First-principles data

r2SCAN+rVV10 predicts that Ag3NbF8 (C222) has a hole effective mass along the a axis of 1.6 m_0 and a m*_h,∥c of 2.1 m_0.